DFT results

A sheet of AlBP2 was studied in HSE06, where its calculated band gap equals 2.27 eV. Within mBJ, tetragonal SrPbZrHfO6 (space group I-4, #82) is found to have a calculated band gap of 4.49 eV. The (11-20) surface of CoAg (space group R-3m) (6.8 Å film) was studied in PBE, where its magnetic moment equals 0.89 μ_B/atom. Substitutional Br in trigonal S (space group P3121, #152) (1 in 27) was studied in SevenNet-0 (machine-learned potential), where its substitutional energy equals 0.29 eV. Within PBEsol, Sb at the Mg position (9-fold site) in tetragonal Li2Mg3As2Se (space group P4/mmm, #123) (16.7% Sb) is found to have a lattice parameter along the a axis of 3.880 angstrom, a c lattice constant of 10.15 angstrom, a mean dopant–neighbour distance over the 9 closest atoms of 2.817 angstrom and a ΔV_atom/V_atom of 3.670 %. Within PET-OMat-S (machine-learned potential), Fe at the Ni position (site 1 of 2) in orthorhombic CoNi3Si8 (space group Pmmm, #47) (1 in 6) is found to have a substitutional energy of -0.15 eV. The (11-20) surface plane of rhombohedral TiHfCN (space group R3m, #160) (4.7 Å film) was studied in PBE, where its mean density of states in a window of roughly ±0.2 eV centred on E_F equals 0.343 states/eV per atom. The (001) surface plane of cubic ReTe2 (space group Pa-3, #205) (13.1 Å film) was studied in optB88-vdW, where its mean density of states in a window of roughly ±0.2 eV centred on E_F equals 0.610 states/eV per atom. Within LAK, an isolated sheet of rhombohedral GeBi2Se2Te2 (space group R3m, #160) (1 layer) (remark: doubtful: it includes the strain energy of another functional's geometry) is found to have an E_f of -0.08 eV atom⁻¹. Within PBE, a neutral Ge vacancy in GeO2 (space group P43212) (24-atom cell) is found to have a net spin magnetisation per cell of 4 μB. The (10-10) surface of Sc2AlN3 (space group P-3m1) (10.8 Å film) was studied in LDA, where its E_vac − E_VBM equals 4.29 eV. The (010) surface plane of monoclinic Ge2BiSbTe5 (space group Cm, #8) (6.1 Å film) was studied in PBEsol (remark: doubtful), where its calculated band gap equals 0.66 eV.